| compound | symmetry | case | functional | remark | result |
|---|---|---|---|---|---|
| TiGeO₄ | No. 216 | - | r2SCAN | - | lattice constant a 8.162 Å; density 2.253 g/cm³; shortest distance from Ti to its first shell of neighbours 1.799 Å; longest distance from Ti to its first shell of neighbours 1.799 Å |
| Mg₂BVO₆ | No. 146 | - | PBEsol | - | formation energy -2.55 eV per atom |
| Sc₄HfZrO₁₀ | No. 38 | -1.5% biaxial strain in the (001) plane | PBEsol | doubtful: the differences between the cells may be largely numerical noise or rounding | mean electron effective mass 2.30 electron masses |
| τ-AlMn | - | - | PET-OMat-S (machine-learned potential) | - | shear modulus (Hill average) 90.98 GPa; Young's modulus (Hill average) 224.2 GPa; elastic constant C11 299.5 GPa; elastic constant C12 49.73 GPa; elastic constant C13 92.12 GPa; elastic constant C33 197.4 GPa |
| Al₃GaAs₄ | No. 215 | +4.5% biaxial strain in the (111) plane | PBEsol+D3(BJ) | doubtful | mean electron effective mass 0.05 electron masses |
| HfTaSe₄ | - | 2D slab, -2% uniaxial strain in its plane, at right angles to a shortest lattice vector | PBE | - | density of states within about 0.2 eV of the Fermi level 0.372 states/eV per atom; energy relative to the unstrained cell 3.596 meV/atom; uniaxial stress, positive in tension -1.519 N/m |
| TaNbAsP | No. 44 | - | PW91 | doubtful: the k-mesh, or the interpolation on it, may be too coarse | density of states within about 0.2 eV of the Fermi level 0.151 states/eV per atom; mean Fermi velocity 3.363 10⁵ m/s |
| Eu₂SrP₂O₈ | No. 166 | - | revTPSS | - | largest spin moment on one atom 6.548 μB |
| KBiTi₂O₆ | No. 25 | - | PBEsol | - | formation energy -2.56 eV per atom |
| In₅GaSbPAs₄ | No. 6 | - | LDA | doubtful: it includes the strain energy of another functional's geometry | formation energy -0.14 eV per atom |
| InSbSe₂Te | No. 160 | on the lattice of BiSbSe2Te | PET-OMat-S+D3(BJ) (machine-learned potential) | - | lowest optical phonon at the zone centre (negative if imaginary) 36.70 cm⁻¹ |
| tantalum tetratelluride | No. 124 | - | PBE | doubtful: it includes the strain energy of another functional's geometry | formation energy -0.23 eV per atom |
| Cd₂SSe | No. 186 | - | PBE | - | formation energy -0.62 eV per atom |
| GaGe | No. 216 | on the lattice of SnGe | MACE-MPA-0 (machine-learned potential) | - | bulk modulus 21 GPa |
| HfTiSi₂ | No. 11 | -2.4% uniaxial strain along [001], other dimensions held | PBEsol | - | density of states within about 0.2 eV of the Fermi level 0.263 states/eV per atom; energy relative to the unstrained cell 7.300 meV/atom; uniaxial stress, positive in tension -6.225 GPa |
| GaAlO3 | Cm | - | PBE | - | shortest distance from Ga to its first shell of neighbours 1.838 Å; longest distance from Ga to its first shell of neighbours 2.112 Å |
| HfNbC₂ | No. 166 | on the lattice of TaNbC2 | LDA | - | calculated band gap 0.00 eV |
| FePtNi₂ | No. 10 | +0.75% biaxial strain in the (010) plane | MACE-MPA-0 (machine-learned potential) | - | energy relative to the unstrained cell 1.161 meV/atom; mean in-plane stress, positive in tension 1.920 GPa |
| HfGeSiO6 | P2 | - | PBEsol | - | formation energy -2.48 eV per atom |
| SnSiO₄ | No. 5 | -2% biaxial strain in the (001) plane | PBE | - | mean electron effective mass 0.65 electron masses |
| Ge3N2 | R3m | - | PET-OMat-S (machine-learned potential) | - | formation energy 0.38 eV per atom |
| Rh₅Ni₃ | No. 35 | - | PBE | - | density of states within about 0.2 eV of the Fermi level 1.730 states/eV per atom; spin polarisation near the Fermi level -1.73 %; largest spin moment on one atom 0.431 μB |
| lithium hexafluoromanganate(IV) | No. 162 | - | PBEsol | - | largest spin moment on one atom 2.370 μB; energy relative to the P-3m1 structure -8.71 meV/atom |
| HoB2 | P6/mmm | - | PBE+U | doubtful | density of states within about 0.2 eV of the Fermi level 0.325 states/eV per atom; spin polarisation near the Fermi level -2.93 % |